Computed values

- initially bare TiN(100), then modified (added H: 5.6 per nm²), recoil ejection of TiH from the surface, kick along the outward normal to the group TiH as a whole, which has 4 Ti-N and 1 Ti-H bonds to the surface and whose Ti lies 2.19 Å below the highest atom, 0.71 nm² cell at 0 K: r²SCAN mean titanium-nitrogen bond length to the surface before the kick 2.11 Å, d(Ti–H) for the bond to the surface before the kick 2.10 Å, pre-kick Ti-H bond length in the group 1.78 Å, initial net Bader charge of the group 1.22 e, q(Ti) of the kicked atom (Bader partitioning, before recoil) 1.76 e, avg. Bader charge (bonded H neighbors, pre-kick) -0.68 e